Compound & Case & Theory & Remark & E$_{t}$ − E$_{v}$ (+1/-1), a-ZrO$_{2}$ [eV] \\
\hline
aluminum on the zirconium site near the interface of a-ZrO$_{2}$ on a-Al$_{2}$O$_{3}$ & within a-ZrO$_{2}$, 0.7 Å beyond interface 1, first shell of 7 O & DFT (r2SCAN) & one site in one model; includes a wider rearrangement of the stack; involves a charge at which the stack's own anions bond to each other; the same calculation in HSE06 missed its lab check & 0.49 \\